(010) orthorhombic calcium dichloride surface (space group Pnnm, No. 58); DFT-r2SCAN; surface energy: 0.32 J/m2